- (110) B1 CdO surface, d_slab = 6.7 Å: HSE electron affinity 5.08 eV
- SrCd2As2 (P-3m1), (0001) surface, 14.7 Å film: GGA-PBEsol electron affinity 4.00 eV
- (001) ZnAs surface (Pbca), d_slab = 11.5 Å: BLYP+D3 electron affinity 3.73 eV
- HfSn3S8 (P-3m1), sheet, 2 layers: DFT-LDA electron affinity 6.11 eV
- AlAs, (110) thin film, approximately 10 Å thick, with P on the outermost As sites: BLYP+D3(BJ) electron affinity 4.00 eV
- (100) PdSeS surface (Pca21), d_slab = 8.5 Å: HSE03 (remark: doubtful: the step to a band edge, which was taken from another method's bands, may not hold here) electron affinity 5.25 eV
- ZnTiO2Cl2, free-standing 2D crystal: HSE (remark: doubtful) electron affinity 4.95 eV
- (0001) A-type Sc2O3 surface, d_slab = 11.1 Å: GGA-PBEsol electron affinity 3.15 eV
- (010) γ-Y2Si2O7 surface (P21/c), d_slab = 5.4 Å: GGA-PBEsol electron affinity 2.48 eV
- CaLaAlO4 (I4mm), (100) surface, 7.4 Å film: HSE06@PBE electron affinity 1.38 eV
- BaSrZn2O2S2 (Amm2), (010) surface, 7.7 Å film: GGA-PBEsol electron affinity 2.68 eV
- BN (P-6m2), sheet, 1 layer: GGA-PBEsol electron affinity 1.26 eV; vs measured: BN (cubic, F-43m): electron affinity = -0.3 eV
- (100) Sc5AlN6 surface (C2/m), d_slab = 19.9 Å: HSE06+D3(BJ) electron affinity 2.80 eV
- (0001) β-Si3N4 surface (P63/m), d_slab = 5.8 Å: r²SCAN electron affinity 3.55 eV; vs measured: Si3N4 (amorphous): electron affinity = 2 eV
- MgO (Fm-3m), (110) surface, 9.0 Å film: r²SCAN+D4 electron affinity 2.15 eV; vs measured: MgO (Fm-3m): electron affinity = 1 eV
- SnSiO4 (P21212), (010) surface, 4.9 Å film: r²SCAN electron affinity 4.76 eV
- Cu2InAlO4 (P-3m1), (11-20) surface, 4.6 Å film: GGA-PBEsol electron affinity 4.19 eV
- ordered GaSe0.5S0.5 (P63mc), free-standing 2D crystal, 3-layer: r²SCAN+D3(BJ) (remark: doubtful) electron affinity 3.59 eV
- rock-salt LiCl (Fm-3m), (110) surface, 3.6 Å film: HSE06+D3(BJ) electron affinity 1.52 eV
- GeTe, (11-20) film, about 13 Å thick: DFT-LDA electron affinity 4.37 eV
- Ba2PtH6 (Cmce), (110) surface, 5.4 Å film: r²SCAN electron affinity 1.39 eV
- BiSbS2Te, free-standing 2D crystal: HSE06@PBE electron affinity 4.57 eV
- (11-20) ordered In0.5Al0.5P0.5Sb0.5 surface (R3m), d_slab = 6.3 Å: GGA-PBEsol electron affinity 4.79 eV
- Bi3SbS3Te3 (Pm), free-standing 2D crystal, 2-layer: PBE+D3 (remark: doubtful) electron affinity 4.91 eV